[DFT (r2SCAN)] Ni3Cu2 (R-3m): DOS at the Fermi level = 1.05 per eV per atom
[DFT (r2SCAN)] HfTiZnGa (No. 119): DOS at the Fermi level = 0.59 per eV per atom
[DFT (r2SCAN)] Cu3Zn2Al (No. 65): DOS at the Fermi level = 0.20 per eV per atom
[DFT (r2SCAN)] BaMg2Zn2Ge2 (No. 166): DOS at the Fermi level = 0.23 per eV per atom